DFT results

Calculations on a (11-1)-oriented surface of LuMoO4 (space group P-1) with r²SCAN yield an ionization energy of 5.4 eV.
Calculations on Ba24Nb15O60(AsO4) (space group R3m) (no spin) with r²SCAN yield a ΔE_f of -3.1 eV per atom.
With r²SCAN, we obtain for HfTiSb (space group I4/mmm) a ΔE_f of -0.6 eV per atom.
Calculations on Cs7NaHg4Ge4Te16 (space group C2) with HSEsol yield a volume of 37 Å^3/atom.
Calculations on a (1-10)-oriented surface of Zr6RuO (space group P-1) with r²SCAN yield a specific surface energy of 1.9 J m-2.
Calculations on Ba3SnP3 (space group P21/c) with r2SCAN+rVV10 yield a calculated E_g^dir of 1.05 eV.
Calculations on V12RhGe3 (space group Pmmm) with r²SCAN yield a magnetic moment per atom of 0.0 μB per atom.
With r²SCAN, we obtain for Ir2NbAl (space group P4/mmm) a density ρ of 14.32 g/cm³, an energy relative to the most stable decomposition products of -19 meV atom⁻¹, a cohesive energy E_c of 6.93 eV per atom and a density of states at the Fermi level of 0.42 per eV per atom.